First-principles data

Q: What does HSE06 give for NaCuF6 [R-3m] (at 1.5 GPa) (remark: without LO-TO splitting)?
A: The highest zone-center phonon is 687 cm-1.

Q: What does PBEsol give for Sr2SeS2 [C2/m, monoclinic]?
A: The electron effective mass is 0.33 m_e.

Q: What does PBEsol give for Ta2WAl3 [R-3m, rhombohedral] (at the lattice parameters of Hf2WAl3)?
A: The density of states within about 0.2 eV of the Fermi level is 0.678 states/eV per atom, the Drude plasma energy (mean over directions) is 3.690 eV, the Drude plasma energy (in the basal plane) is 3.688 eV, the Drude plasma energy (along c) is 3.695 eV, the resistivity times mean free path, ρλ (mean over directions) is 13.90 10⁻¹⁶ Ω m² and the resistivity times mean free path, ρλ (in the basal plane) is 14.03 10⁻¹⁶ Ω m².

Task: estimate the HSEsol result for Fe2Ni3Au [P4/mmm, tetragonal] (at the lattice parameters of Fe2Ni3Cu).
Answer: magnetic moment 1.43 μB/atom

Q: What does N12 give for Ca3Se2Te [P-3m1]?
A: The electron effective mass is 0.37 m_e.

Task: estimate the r2SCAN+rVV10 result for Al4BAs5 [R3m, rhombohedral].
Answer: volume 21.0 Å³/atom

Q: What does BEEF-vdW give for Hf2TiN2 [R-3m, rhombohedral] (sheared by +3.38% between the [0001] and [1-100] axes)?
A: The energy relative to the unstrained cell is 5.473 meV/atom and the shear stress is 3.694 GPa.

Q: What does G0W0+BSE give for SbF3 [Ama2, orthorhombic] (at a pressure of 1 GPa)?
A: The binding energy of the lowest direct exciton is 1.122 eV and the refractive index at 589 nm with excitons is 1.792.
Measurements on SbF3 (Ama2) at ambient pressure find a refractive index of 1.62 (at 589 nm, middle principal value).

Q: What does r2SCAN give for AlPS4 [I-4, tetragonal]?
A: The electron effective mass is 0.84 m_e.

Task: estimate the PBEsol result for TiIr2Al [Fm-3m, cubic].
Answer: density 13.52 g/cm³, mean distance to the nearest neighbour 2.636 Å, lattice constant a 6.088 Å and mean distance from the Ir site to its 8 nearest neighbours 2.636 Å

Q: What does r2SCAN give for L12 Pt3In [Pm-3m, cubic] ((111)-plane biaxial strain: +1.6%)?
A: The density of states within about 0.2 eV of the Fermi level is 0.722 states/eV per atom, the mean Fermi velocity is 4.143 10⁵ m/s, the energy relative to the unstrained cell is 7.825 meV/atom and the mean in-plane stress, positive in tension is 4.706 GPa.

Task: estimate the DD-RSH-CAM+SOC result for CsTlCu2Br3Cl [P1, triclinic].
Answer: calculated band gap 5.03 eV

Q: What does LDA give for Hf2AlSi2 [Immm, orthorhombic]?
A: The formation energy is -0.72 eV/atom.

Q: What does PET-OMat-S (machine-learned potential) give for Ta2MnVPt4 [Cmmm, orthorhombic]?
A: The transverse speed of sound in a polycrystal is 2.570 km/s and the elastic Debye temperature is 343.6 K.

Task: estimate the HSE06+D3(BJ) result for LiTeO3F [C2/m, monoclinic].
Answer: calculated band gap 4.36 eV

Q: What does LDA give for ordered Ga1.5Al0.5NP [P3m1, trigonal] (uniaxial strain ∥ [11-20]: -0.75%)?
A: The calculated band gap is 0.00 eV.